DFT results

* AlGaMgS4 in I-4: r²SCAN highest longitudinal piezoelectric constant e 0.25 C m⁻², longitudinal piezoelectric d constant maximised over direction 3.9 pC/N, largest piezoelectric shear constant d 10.2 pC/N, absolute value of the hydrostatic piezoelectric modulus d_h 0.0 pC/N, maximum longitudinal piezoelectric voltage coefficient 59.0 mV m/N, maximum piezoelectric coupling k² for the thickness mode 1.1 %
* ordered Hg0.25Cd0.75S in Pmn2_1: r2SCAN+rVV10 and r2SCAN highest longitudinal piezoelectric constant e 0.54 C m⁻², longitudinal piezoelectric d constant maximised over direction 12.3 pC/N, largest piezoelectric shear constant d 19.7 pC/N, absolute value of the hydrostatic piezoelectric modulus d_h 0.7 pC/N, maximum longitudinal piezoelectric voltage coefficient 113 mV m/N, maximum piezoelectric coupling k² for the thickness mode 3.0 %